First-principles data

According to r²SCAN+rVV10, harmonic, Cs₂KYCl₆ (Fm3̄m, cubic) has a lowest cell-doubling phonon frequency (r2SCAN, negative if imaginary) of -41 cm-1, a frequency of the top phonon branch at Γ at the r2SCAN level, ignoring LO-TO splitting of 297 cm-1, a phonon ω_max (r2SCAN+vdW) of 318 cm-1, a frequency of the most unstable phonon mode in r2SCAN with van der Waals corrections (negative, or 0 if none is unstable) of -43 cm-1, a lowest zone-center optical phonon frequency (dispersion-corrected r2SCAN, negative if imaginary) of -43 cm-1 and a wavenumber of the octahedral tilting phonon from r2SCAN with van der Waals interactions (negative when imaginary) of -42.5 cm-1.